[r²SCAN] Cu2O3 (Fdd2, orthorhombic): elastic constant C44 = 92.0 GPa, elastic constant C55 = 34.4 GPa, elastic constant C66 = 93.5 GPa
[r²SCAN] CaScAlSiO6 (C2, monoclinic): elastic constant C44 = 75.9 GPa, elastic constant C55 = 47.7 GPa, elastic constant C66 = 80.9 GPa, elastic constant C15 = 19.9 GPa, elastic constant C25 = 16.5 GPa, elastic constant C35 = 31.6 GPa
[r²SCAN] MgSc2HfS6 (R3, rhombohedral): elastic constant C11 = 132 GPa, elastic constant C12 = 63.4 GPa, elastic constant C13 = 58.1 GPa, elastic constant C33 = 135 GPa, elastic constant C44 = 41.3 GPa, elastic constant C14 = -1.9 GPa
[r2SCAN+rVV10 and r2SCAN] CaSn3S4 (Pm, monoclinic): elastic constant C11 = 64.8 GPa, elastic constant C12 = 41.1 GPa, elastic constant C13 = 19.7 GPa, elastic constant C22 = 91.0 GPa, elastic constant C23 = 16.8 GPa, elastic constant C33 = 92.1 GPa
[r²SCAN] KNO3-III: elastic constant C11 = 49.0 GPa, elastic constant C12 = 16.7 GPa, elastic constant C13 = 12.3 GPa, elastic constant C33 = 14.9 GPa, elastic constant C44 = 7.0 GPa, elastic constant C14 = -5.6 GPa
[r2SCAN+U and HSE06] Fe3B7O14 (Cc, monoclinic): elastic constant C46 = -9.6 GPa
[r²SCAN] Cu2SiSe2S (Cmc21, orthorhombic): elastic constant C11 = 121 GPa, elastic constant C12 = 58.6 GPa, elastic constant C13 = 43.8 GPa, elastic constant C22 = 125 GPa, elastic constant C23 = 44.6 GPa, elastic constant C33 = 155 GPa
[r2SCAN+rVV10 and r2SCAN] TiP2S6 (R3): elastic constant C15 = 2.4 GPa
[r2SCAN+rVV10 and r2SCAN] Mg3TeSe2 (Cc, monoclinic): elastic constant C44 = 13.6 GPa, elastic constant C55 = 13.5 GPa, elastic constant C66 = 18.3 GPa, elastic constant C15 = 6.9 GPa, elastic constant C25 = -6.7 GPa, elastic constant C35 = 0.0 GPa
[r2SCAN+rVV10 and r2SCAN] Cu2HgSiTe3S (Cm, monoclinic): elastic constant C46 = -1.9 GPa
[r2SCAN+U and HSE06] SrCo(AsO4)(OH) (P212121, orthorhombic): elastic constant C44 = 37.2 GPa, elastic constant C55 = 40.3 GPa, elastic constant C66 = 50.4 GPa
[r2SCAN+rVV10 and r2SCAN] MgBeTe2 (P-4m2, tetragonal): elastic constant C11 = 83.6 GPa, elastic constant C12 = 19.0 GPa, elastic constant C13 = 37.5 GPa, elastic constant C33 = 79.8 GPa, elastic constant C44 = 24.8 GPa, elastic constant C66 = 12.9 GPa
[r²SCAN] SrTiGe2O7 (C2, monoclinic): elastic constant C11 = 250 GPa, elastic constant C12 = 74.9 GPa, elastic constant C13 = 100 GPa, elastic constant C22 = 146 GPa, elastic constant C23 = 101 GPa, elastic constant C33 = 210 GPa
[r²SCAN] NaMg4V3O12 (I-42d, tetragonal): elastic constant C11 = 210 GPa, elastic constant C12 = 94.2 GPa, elastic constant C13 = 81.0 GPa, elastic constant C33 = 149 GPa, elastic constant C44 = 61.5 GPa, elastic constant C66 = 65.2 GPa
[r²SCAN] Co4SnS8 (F-43m, cubic): elastic constant C11 = 117 GPa, elastic constant C12 = 64.8 GPa, elastic constant C44 = 53.5 GPa
[PBEsol+U] CuV5O12 (C2, monoclinic): elastic constant C11 = 125 GPa, elastic constant C12 = 56.5 GPa, elastic constant C13 = 48.3 GPa, elastic constant C22 = 98.5 GPa, elastic constant C23 = 44.9 GPa, elastic constant C33 = 103 GPa
[r²SCAN] Sr2LaNbN4 (Pmn21): elastic constant C11 = 123 GPa, elastic constant C12 = 87.7 GPa, elastic constant C13 = 65.5 GPa, elastic constant C22 = 138 GPa, elastic constant C23 = 77.6 GPa, elastic constant C33 = 80.8 GPa
[r2SCAN+rVV10 and r2SCAN] CaGeTe2 (Pm, monoclinic): elastic constant C11 = 60.5 GPa, elastic constant C12 = 33.2 GPa, elastic constant C13 = 7.2 GPa, elastic constant C22 = 78.3 GPa, elastic constant C23 = 7.9 GPa, elastic constant C33 = 84.3 GPa
[r2SCAN+rVV10 and r2SCAN] WMoS4 (P-6m2, hexagonal): elastic constant C11 = 245 GPa, elastic constant C12 = 60.2 GPa, elastic constant C13 = 10.4 GPa, elastic constant C33 = 48.6 GPa, elastic constant C44 = 15.5 GPa
[r²SCAN] tetragonal Cu2S: elastic constant C11 = 151 GPa, elastic constant C12 = 90.3 GPa, elastic constant C13 = 83.0 GPa, elastic constant C33 = 121 GPa, elastic constant C44 = 41.8 GPa, elastic constant C66 = 25.9 GPa
[r²SCAN] Pb2ZrTiO6 (P4mm, tetragonal): elastic constant C11 = 253 GPa, elastic constant C12 = 75.6 GPa, elastic constant C13 = 82.3 GPa, elastic constant C33 = 97.5 GPa, elastic constant C44 = 32.4 GPa, elastic constant C66 = 74.1 GPa
[r2SCAN+rVV10 and r2SCAN] Ag3TaTe2Se2 (Cmm2, orthorhombic): elastic constant C11 = 40.9 GPa, elastic constant C12 = 20.3 GPa, elastic constant C13 = 12.0 GPa, elastic constant C22 = 39.9 GPa, elastic constant C23 = 12.2 GPa, elastic constant C33 = 45.2 GPa
[r2SCAN+rVV10 and r2SCAN] MgGa2Te2Se2 (C2, monoclinic): elastic constant C46 = -0.1 GPa
[r²SCAN] ferroelectric LiNbO3 (R3c, rhombohedral): elastic constant C11 = 207 GPa, elastic constant C12 = 62.2 GPa, elastic constant C13 = 69.2 GPa, elastic constant C33 = 241 GPa, elastic constant C44 = 59.0 GPa, elastic constant C14 = 11.3 GPa [experimental value: C11 203 GPa (single crystal, constant field), C12 53 GPa (single crystal), C13 75 GPa (single crystal), C33 251.7 GPa (trigonal, single crystal, 293 K, ultrasonic), C44 59.5 GPa (single crystal, congruent composition)]
[r2SCAN+rVV10 and r2SCAN] KPrGeSe4 (P21, monoclinic): elastic constant C44 = 9.8 GPa, elastic constant C55 = 13.7 GPa, elastic constant C66 = 13.5 GPa, elastic constant C15 = -8.3 GPa, elastic constant C25 = 0.7 GPa, elastic constant C35 = 2.0 GPa
[r²SCAN] LiCdPO4 (Pna21, orthorhombic): elastic constant C11 = 118 GPa, elastic constant C12 = 46.5 GPa, elastic constant C13 = 71.9 GPa, elastic constant C22 = 116 GPa, elastic constant C23 = 44.4 GPa, elastic constant C33 = 158 GPa
[r2SCAN+U and HSE06] Sc2VMoO6 (R3): elastic constant C15 = -13.0 GPa
[r2SCAN+rVV10 and r2SCAN] HgZnTe2 (Cm): elastic constant C46 = 5.7 GPa
[r2SCAN+rVV10 and r2SCAN] GaAlS3 (Cmc21, orthorhombic): elastic constant C44 = 7.3 GPa, elastic constant C55 = 45.6 GPa, elastic constant C66 = 16.8 GPa
[r2SCAN and HSE06] Tb3FeGaS7 (P63, hexagonal): elastic constant C11 = 111 GPa, elastic constant C12 = 43.2 GPa, elastic constant C13 = 47.3 GPa, elastic constant C33 = 107 GPa, elastic constant C44 = 37.4 GPa
[r2SCAN+U and HSE06] Sr8V6O19 (C2): elastic constant C11 = 271 GPa, elastic constant C12 = 80.0 GPa, elastic constant C13 = 80.8 GPa, elastic constant C22 = 249 GPa, elastic constant C23 = 79.8 GPa, elastic constant C33 = 270 GPa
[r2SCAN+rVV10 and r2SCAN] Zn(NH3)CO3 (Pna21, orthorhombic): elastic constant C11 = 38.6 GPa, elastic constant C12 = 18.5 GPa, elastic constant C13 = 14.3 GPa, elastic constant C22 = 61.0 GPa, elastic constant C23 = 28.9 GPa, elastic constant C33 = 27.1 GPa